First-principles data

compound; symmetry; case; measured; method; remark; result
trigonal titanium(IV) oxide; P3₂21; -; TiO2 (rutile, P42/mnm): bulk modulus 210.6 GPa (298 K, Reuss value from single-crystal elastic constants); DFT-PBEsol; -; bulk modulus B0 50 GPa
monoclinic CdO₈SnW₂; P2; -; -; DFT-PBE; -; calculated band gap 1.5 eV
tetragonal ordered PbS₀.₂Te₀.₈; I4/mmm; +2% biaxial strain in (001), no Poisson relaxation; -; GFN1-xTB (tight binding); -; "strain energy Es 17.94 meV atom⁻¹; average in-plane stress (σxx + σyy)/2 (tensile > 0) 4.853 GPa"
tetragonal ordered HfSn₀.₅Si₀.₂₅Ge₀.₂₅O₄; P4̄m2; [100] axis strained uniaxially by -2%; -; DFT-PBEsol; doubtful: the cells may differ in a second way, such as a distortion that only some of them made, so their differences needn't come from the stated change; calculated band gap 2.8 eV
tetragonal Ge₂Si; I4/mmm; -; -; DFT (LDA); -; "calculated density 5.665 g/cc; average distance from each atom to its closest neighbor 2.704 Å; unit-cell edge length a 3.209 Å; length of lattice vector c 9.868 Å; shortest Si nearest-neighbor distance 2.704 Å"
ScInN2; P4/mmm; -0.75% uniaxial strain along [001]; -; DFT-PBE; -; "strain energy Es 0.492 meV atom⁻¹; axial stress under uniaxial loading (tensile positive) -1.614 GPa"
tetragonal Al₂Cu; P4/mmm; -; -; DFT-r2SCAN; -; lowest optical-branch frequency at the BZ center (negative for an imaginary mode) 150.2 cm⁻¹
Ti3N2O3; Cmc21; +2.4% biaxial strain in the (001) plane; -; SCAN; -; reciprocal of the direction-averaged inverse hole effective mass 1.666 m₀
hexagonal ordered Si₀.₅Ge₀.₅; P6₃/mmc; [112̄0] axis strained uniaxially by +1.2%; -; DFT-PBEsol; -; "length of lattice vector c 12.81 Å; calculated density 3.879 g/cc; average distance from each atom to its closest neighbor 2.374 Å; shortest Ge–neighbor distance in the first coordination shell 2.404 Å; maximum first-shell Ge–neighbour separation r_max 2.477 Å; ⟨ε⊥⟩ -0.242 %"
rhombohedral Cl₃GeI₃Tl₂; R3m; -; -; rev-vdW-DF2; -; "unit-cell edge length a 7.603 Å; length of lattice vector c 17.54 Å; calculated density 5.495 g/cc; average distance from each atom to its closest neighbor 2.737 Å; shortest Ge–neighbor distance in the first coordination shell 2.335 Å; maximum first-shell Ge–neighbour separation r_max 2.335 Å"
β-silver mercuric iodide; -; -1.2% biaxial strain parallel to (001); "unstrained Ag2HgI4 (I-4): density 6.08 g/cm³ (powder); unstrained Ag2HgI4 (β, I-4): a = 6.33, c = 12.624 Å"; DFT-PBEsol; -; "unit-cell edge length a 6.230 Å; length of lattice vector c 12.82 Å; calculated density 6.165 g/cc; average distance from each atom to its closest neighbor 2.791 Å; shortest Ag–neighbor distance in the first coordination shell 2.786 Å; maximum first-shell Ag–neighbour separation r_max 2.789 Å"
rhombohedral BiGe₂InTe₅; R3m; -; -; PET-MAD-S 1.6 (machine-learned potential); doubtful: it includes the strain energy of another functional's geometry; ΔHf -0.2 eV/atom